DFT results

crystal, space group, case, functional, unit cell dimension a [Å], mean distance between the dopant and its 14 nearest neighbours [Å], volume change per atom [%]
cubic Zr6GaBi, Pm-3, "Hf on the Zr site, 1 in every 24 substituted", DFT (r2SCAN), 5.598, 3.246, -0.131